With r²SCAN, we obtain for ScInAl2N4 (C2/m) an a-axis length of 10.20 angstrom, a unit cell dimension b of 3.061 angstrom, a cell length c of 5.257 angstrom, a crystallographic density D_x of 5.537 g/cm^3, an average nearest-neighbor distance ⟨d_NN⟩ of 2.109 angstrom and a lattice angle β of the conventional cell of 99.81 °. With GGA-PBEsol, we obtain for ReCu4In (F-43m) an aggregate compressional wave velocity V_P of 4.703 km/s, a shear sound speed (polycrystalline) of 2.211 km/s and a Debye temperature (elastic) of 314.3 K. With r²SCAN, we obtain for Mg2CoZn2In (C2/m) a crystallographic density D_x of 5.893 g/cm^3, an average nearest-neighbor distance ⟨d_NN⟩ of 2.670 angstrom, an a-axis length of 8.879 angstrom, a unit cell dimension b of 5.083 angstrom, a cell length c of 5.196 angstrom and a lattice angle β of the conventional cell of 121.9 °. Calculations on Rb2LiTlCl6 (Fm-3m) with GGA-PBEsol yield a lowest zone-center optical phonon frequency (negative if imaginary) of -42.48 cm^-1, a direction-averaged optical dielectric constant of 3.394, a mean long-wavelength refractive index of 1.842 and a n_e − n_o of 0.000. With TPSS, we obtain for CaAg4Au (R3m) (remark: doubtful: it includes the strain energy of another functional's geometry) a ΔH_mix relative to CaAu5 (F-43m) and CaAg5 (F-43m) of -27.81 meV/atom. With HSE, we obtain for CsMgH2F (P4/mmm) a theoretical bandgap of 3.25 eV. Calculations on Ca3GeF2 (Cmcm) with PET-MAD-S 1.6 (machine-learned potential) yield a formation energy per atom of -2.42 eV/atom. With GGA-PBEsol, we obtain for LiAgGa2Te4 (I-4) (+3.6% uniaxial strain along [110]) a theoretical smallest valence-to-conduction band gap at the same k-point of 0.969 eV.